crystal	space group	theory	remark	result
Mg3Pt2AuGa3	P-62m	DFT (LDA)	doubtful	density of states within about 0.2 eV of the Fermi energy 0.350 states/eV per atom
B3P2Sb	P-4m2, No. 115	DFT-HSE06	-	V/N 13.5 A^3/atom